{"formula": "TiMn₇Ca₃Sr₅O₂₄", "sg": "Cm", "xc": "r2SCAN+U", "Mn–O nearest-neighbor distance [angstrom]": 1.85, "Ti–O nearest-neighbor distance [angstrom]": 1.90, "Ca–O nearest-neighbor distance [angstrom]": 2.39, "Sr–O nearest-neighbor distance [angstrom]": 2.48}
{"formula": "IrLaCN", "sg": "P4/nmm", "xc": "r²SCAN", "formation enthalpy [eV per atom]": -0.6}
{"formula": "GaAgZr", "sg": "P6̄2m", "xc": "r²SCAN", "bare plasma frequency ω_pl [eV]": 2.02, "root-mean-square Fermi velocity [×10⁵ m/s]": 3.24, "λ × ρ_0 [×10⁻¹⁶ Ω m²]": 42.4, "minimum plasma energy ħω_p [eV]": 1.68, "largest intraband plasma frequency [eV]": 2.56, "best-axis ρλ [×10⁻¹⁶ Ω m²]": 29.5}
{"formula": "AlKCs₂Sb₂", "sg": "Ibam", "xc": "r2SCAN+rVV10", "Al–Sb nearest-neighbor distance [angstrom]": 2.76, "K–Sb nearest-neighbor distance [angstrom]": 3.44, "Cs–Sb nearest-neighbor distance [angstrom]": 3.74}